First-principles data

| Crystal | Symmetry | Method | Result | experiment |
|---|---|---|---|---|
| triclinic C7H14BrNO | P-1, no. 2 | r²SCAN+rVV10 | effective mass of holes in the a direction 2.3 mₑ; effective mass of holes in a direction inclined at 3° to [01−1] 40 mₑ | - |
| monoclinic rubidium silver yttrium bromide (RbAgYBr6) | C2, no. 5 | r²SCAN+rVV10 | m_h* along b 3.2 mₑ; effective mass of holes in a direction inclined at 11° to [101] 12 mₑ; effective mass of holes in a direction inclined at 9° to [10−1] 41 mₑ | - |
| Rb3PbHg2F9 | P-3m1 | r²SCAN | hole effective mass in the ab plane 0.86 mₑ; effective mass of holes in the c direction 0.77 mₑ | - |
| monoclinic LiScP2O7 | P21, no. 4 | r²SCAN | hole effective mass at 5° from the a axis 3.4 mₑ; hole mass 5° off the ab-plane normal 26 mₑ; m_h* along b 32 mₑ | - |
| monoclinic bismuth niobium oxide (BiNbO4) | C2, no. 5 | r²SCAN | hole effective mass at 9° from the normal to the bc plane 0.77 mₑ; m_h* along b 1.2 mₑ; hole mass 9° off the c-axis 3.6 mₑ | - |
| orthorhombic lanthanum yttrium oxide (LaYO3) | Imma, no. 74 | r²SCAN | effective mass of holes in the a direction 0.81 mₑ; effective mass of holes in the c direction 1.8 mₑ; m_h* along b 3.9 mₑ | - |
| tetragonal GdYCu2O2S2 | P4mm, no. 99 | r²SCAN | hole effective mass in the ab plane 0.92 mₑ; effective mass of holes in the c direction 4.0 mₑ | - |
| tetragonal calcium chromium oxide (CaCrO4) | I41/amd, no. 141 | r²SCAN | hole effective mass in the ab plane 3.9 mₑ; effective mass of holes in the c direction 9.7 mₑ | - |
| orthorhombic potassium sodium aluminum oxide (KNa2AlO3) | Pnma, no. 62 | r²SCAN | m_h* along b 4.5 mₑ; effective mass of holes in the a direction 4.8 mₑ; effective mass of holes in the c direction 12 mₑ | - |
| tetragonal lead oxide (PbO) | I4/m, no. 87 | r²SCAN+rVV10 | hole effective mass in the ab plane 0.47 mₑ; effective mass of holes in the c direction 8.4 mₑ | - |
| CdSiP2 | I-42d | r²SCAN | hole effective mass in the ab plane 0.56 mₑ; effective mass of holes in the c direction 0.33 mₑ | hole mass = 0.7 m_e (chalcopyrite) |
| RbMnMo2O8 | C2/m | r²SCAN+U | effective mass of holes in the a direction 4.5 mₑ; m_h* along b 13 mₑ | - |
| SrCuScTe3 | Cmcm | r²SCAN+rVV10 | effective mass of holes in the a direction 0.19 mₑ; effective mass of holes in the c direction 0.62 mₑ; m_h* along b 0.98 mₑ | - |
| RbAg2F4 | C2/c | r²SCAN | m_h* along b 12 mₑ; hole effective mass at 11° from the normal to the bc plane 18 mₑ; hole mass 11° off the c-axis 32 mₑ | - |
| monoclinic Sr3AsP | C2/c, no. 15 | r²SCAN+rVV10 | effective mass of holes in a direction inclined at 24° to [101] 0.71 mₑ; effective mass of holes in a direction inclined at 13° to [10−1] 2.7 mₑ; m_h* along b 4.2 mₑ | - |
| tetragonal Bi2Cu2O2TeSe | P4mm, no. 99 | r²SCAN | hole effective mass in the ab plane 0.39 mₑ; effective mass of holes in the c direction 6.7 mₑ | - |